Simulation summary

## Co6Fe3AlIn2 (space group Immm, orthorhombic)
DFT (PBEsol) results
E_mix (ref. Co2FeAl and Co2FeIn, both Fm-3m): 5.289 meV per atom
Hill-averaged Poisson ratio: 0.317
longitudinal sound speed in the polycrystalline material: 5.832 km/s
transverse wave speed cT in a polycrystalline solid: 3.019 km/s
Debye temperature from elastic constants: 436.9 K